Q: What does PBEsol ΔSCF on r2SCAN+rVV10 geometries give for an N atom (bonded to 2 C and Hf) of intact adsorbed Hf(NMe2)4 on amorphous InGaZnO4 with 6.9 OH per nm² (coverage 0.86 per nm²) (remark: its lab check passed, but had no case like this; one small patch, and a learned potential made the glass; the surface is metastable, as it has a lower form)?
A: The N 1s core-level binding energy (CLBE, from the surface's pre-adsorption vacuum level, aligned to one measured peak) is 402.49 eV.

Task: estimate the scalar-relativistic r2SCAN result for a pair of neutral K and Fe atoms in vacuum (lowest-energy state found, μ > 0 for Fe(δ+) polarity).
Answer: dipole moment function μ(R) at R = 0.5 Å -2.83 D, dipole moment function μ(R) at R = 0.6 Å -1.24 D, dipole moment function μ(R) at R = 0.7 Å -1.42 D, dipole moment function μ(R) at R = 0.8 Å -0.44 D, dipole moment function μ(R) at R = 0.9 Å 1.39 D and dipole moment function μ(R) at R = 1 Å 1.49 D

Q: What does r2SCAN-D4/SMD//B3LYP-D4 give for aqueous-phase Si–N bond cleavage by H2O, aided by ethylenediamine, in the SiN_x model cluster SiF3-NHSiH3 (extra explicit waters: 3, etchant: 1 M, mechanism: associative) (remark: this method missed its lab check)?
A: The Gibbs free energy change from the separated reactants to the fourth intermediate (an adduct) at 25 °C is -25.3 kJ mol⁻¹ and the product-complex free energy at 25 °C, referenced to the free reactants is -78.5 kJ mol⁻¹.

Q: What does PBEsol ΔSCF on r2SCAN+rVV10 geometries give for a surface Hf atom (bonded to 6 O, and to Cl of the adsorbate; 1.4 Å below the adsorbate-free surface's top heavy atom) beside intact adsorbed SiMe3Cl on bare monoclinic HfO2(-111) (coverage 0.76 per nm²) (remark: its lab check passed, but had no case like this; at best metastable, as a reacted form is lower; less sure for a transition metal in a compound)?
A: The ΔBE(Hf 4f7/2) vs. the substrate peak is 0.16 eV.

Q: What does PBEsol on rescaled r2SCAN geometries give for a freestanding (100) thin film (t = 0.56 nm) of PtSi (platinum silicide) (space group Pnma, no. 62) (8-atomic-layer slab, both surfaces Si-terminated, unrelaxed spacing of 0.96 Å to the subsurface Pt layer, T = 300 K, transport along [010]) (remark: not checked against measurements)?
A: The ballistic Landauer conductance per width is 5.70 G₀/nm, the G_ballistic/A is 0.790 ×10¹⁵ S/m², the area-normalized ballistic conductance relative to bulk is 1.82 and the ratio of electrical conductivity to that of the bulk for a common constant relaxation time is 1.44.

Task: estimate the r2SCAN+rVV10 result for the reaction O-H* + Ru(tmm)(CO)3 → O-Ru(CO)3(tmm·H)* (Ru(tmm)(CO)3 = tricarbonyl(trimethylenemethane)ruthenium) at a full inhibitor layer of acetic acid (bound by AcOH + OH* → C2H3O2* + H2O; 3.4 per nm²), less one molecule per cell, on amorphous SiO2 with 4.1 OH per nm² (1.45 nm² cell) (remark: one patch of a glass that a learned potential made; the slab has a lower form).
Answer: H–C distance between the reacting atoms in the transition state 1.23 Å, Ru–O distance between the reacting atoms in the transition state 2.99 Å, O–H distance between the reacting atoms in the transition state 1.60 Å and Ru–C distance between the reacting atoms in the transition state 2.43 Å

Task: estimate the r2SCAN on rescaled PBEsol geometries result for a freestanding (110) thin film (t = 0.8 nm) of CoAl (cobalt aluminide) (space group Pm-3m, no. 221) (4 atomic planes, ordered array of 8.9 F adatoms per nm² on the upper surface, at 300 K, current flow in the [1-10] direction) (remark: not checked against measurements).
Answer: ballistic-limit G/W (chemical potential shift Δμ = -0.2 eV) 5.38 G₀/nm, ballistic-limit G/W (chemical potential shift Δμ = -0.1 eV) 5.46 G₀/nm, ballistic-limit G/W (chemical potential shift Δμ = +0.1 eV) 3.87 G₀/nm and ballistic-limit G/W (chemical potential shift Δμ = +0.2 eV) 3.14 G₀/nm

Q: What does ωB97X-D3(BJ) give for gaseous Nb(NtBu)(NEt2)3⁺ (doublet, cation of: (tert-butylimido)tris(diethylamido)niobium (TBTDEN))?
A: The min. Nb-N distance (centre to ligand) is 1.746 Å, the longest Nb–N distance from the central atom to a ligand is 2.155 Å, the N-Nb-N bond angle (min.) is 97 ° and the largest N–Nb–N bond angle is 121 °.